Task: estimate the HSE06 on r2SCAN geometries result for an O atom (bonded to 3 In and 1 Ga at 2.11 to 2.17 Å) in a-InGaZnO₄ (cooling rate 270 K/ps) (quenched sample no. 4, free of defects) (remark: such values missed their lab check; a learned potential made the glass).
Answer: ¹⁷O quadrupolar coupling constant C_Q -1.52 MHz